{"compound": "ordered BeTe0.75Se0.25", "space_group": "Amm2", "system": "ε_biax = +2% in the (010) plane", "method": "AM05", "strain energy [meV atom⁻¹]": 5.283, "average in-plane stress (σ_xx + σ_yy)/2 (tensile > 0) [GPa]": 1.922}